Simulation summary

Calculations on Y3Zn9Ga2 [Immm] with r2SCAN yield an electrons per atom (filled shells, Ga 4p) of 3.3 and a band centre from the Fermi level (filled shells, Ga 4p) of -3.00 eV.

Calculations on Cs3InP2 [P-1] with r2SCAN+rVV10 yield an electrons per atom (filled shells, Cs 5p) of 5.9, a band centre from the valence band top (filled shells, Cs 5p) of -9.68 eV, an electrons per atom (filled shells, In 5s) of 1.1, a band centre from the valence band top (filled shells, In 5s) of -5.63 eV, an electrons per atom (filled shells, In 5p) of 1.9 and an electrons per atom (filled shells, P 3p) of 4.3.

With r2SCAN, we obtain for YRh [Cmcm] an electrons per atom (filled shells, Y 4d) of 1.9, a band centre from the Fermi level (filled shells, Y 4d) of -1.99 eV, an electrons per atom (filled shells, Rh 4d) of 8.5 and a band centre from the Fermi level (filled shells, Rh 4d) of -1.99 eV.

Calculations on AgGaAt4 [I-4] with r2SCAN+rVV10 yield an electrons per atom (filled shells, At 6p) of 5.2 and a band centre from the valence band top (filled shells, At 6p) of -1.81 eV.

Calculations on La6Ir3Pd [P21/m] with r2SCAN yield an electrons per atom (filled shells, Pd 4d) of 9.3 and a band centre from the Fermi level (filled shells, Pd 4d) of -3.08 eV.

Calculations on LaY4Bi5 [Immm] with r2SCAN+rVV10 yield an electrons per atom (filled shells, La 5d) of 2.0, an electrons per atom (filled shells, La 4f) of 0.2, a band centre from the Fermi level (filled shells, La 4f) of -1.42 eV, an electrons per atom (filled shells, Y 4d) of 1.9, an electrons per atom (filled shells, Bi 6s) of 1.6 and a band centre from the Fermi level (filled shells, Bi 6s) of -10.70 eV.

With r2SCAN, we obtain for La2RhSn6 [Amm2] an electrons per atom (filled shells, Sn 5s) of 1.4, a band centre from the Fermi level (filled shells, Sn 5s) of -7.19 eV, an electrons per atom (filled shells, Sn 5p) of 2.6 and a band centre from the Fermi level (filled shells, Sn 5p) of -2.46 eV.

Calculations on Hf2Zn3Ga3 [Pmmm] with r2SCAN yield an electrons per atom (filled shells, Hf 5d) of 3.7, a band centre from the Fermi level (filled shells, Hf 5d) of -2.50 eV, an electrons per atom (filled shells, Zn 3d) of 9.9, a band centre from the Fermi level (filled shells, Zn 3d) of -7.65 eV, an electrons per atom (filled shells, Ga 4s) of 1.2 and a band centre from the Fermi level (filled shells, Ga 4s) of -6.96 eV.

With r2SCAN, we obtain for HfTiZn [I4mm] an electrons per atom (filled shells, Hf 5d) of 3.3, a band centre from the Fermi level (filled shells, Hf 5d) of -1.75 eV, an electrons per atom (filled shells, Ti 3d) of 3.0, a band centre from the Fermi level (filled shells, Ti 3d) of -1.37 eV, an electrons per atom (filled shells, Zn 3d) of 9.9 and a band centre from the Fermi level (filled shells, Zn 3d) of -7.34 eV.

Calculations on AgMn(SeO4)2 [P-1] with r2SCAN yield an electrons per atom (filled shells, O 2p) of 4.9 and a band centre from the valence band top (filled shells, O 2p) of -3.68 eV.

With r2SCAN, we obtain for TiPd6Ag [P4/mmm] an electrons per atom (filled shells, Ti 3d) of 2.6, a band centre from the Fermi level (filled shells, Ti 3d) of -2.52 eV, an electrons per atom (filled shells, Pd 4d) of 9.3, a band centre from the Fermi level (filled shells, Pd 4d) of -2.68 eV, an electrons per atom (filled shells, Ag 4d) of 9.8 and a band centre from the Fermi level (filled shells, Ag 4d) of -4.25 eV.

With r2SCAN+rVV10, we obtain for Bi2Te [I41/amd] an electrons per atom (filled shells, Te 5p) of 4.4 and a band centre from the Fermi level (filled shells, Te 5p) of -2.45 eV.

Calculations on Sr2Au4Ge3Sb [P-4m2] with r2SCAN yield an electrons per atom (filled shells, Sb 5s) of 1.8, a band centre from the Fermi level (filled shells, Sb 5s) of -9.60 eV, an electrons per atom (filled shells, Sb 5p) of 3.7 and a band centre from the Fermi level (filled shells, Sb 5p) of -3.60 eV.

Calculations on SrAg2SnSi [I4mm] with r2SCAN yield an electrons per atom (filled shells, Si 3p) of 3.5 and a band centre from the Fermi level (filled shells, Si 3p) of -2.68 eV.

With r2SCAN+rVV10, we obtain for MnRuSb6 [C2/m] an electrons per atom (filled shells, Sb 5p) of 3.3 and a band centre from the Fermi level (filled shells, Sb 5p) of -3.06 eV.

Calculations on LaNi2P2 [I4/mmm] with r2SCAN yield an electrons per atom (filled shells, La 5d) of 2.3, an electrons per atom (filled shells, La 4f) of 0.2, a band centre from the Fermi level (filled shells, La 4f) of -2.04 eV, an electrons per atom (filled shells, Ni 3d) of 8.9, a band centre from the Fermi level (filled shells, Ni 3d) of -2.37 eV and an electrons per atom (filled shells, P 3p) of 3.7.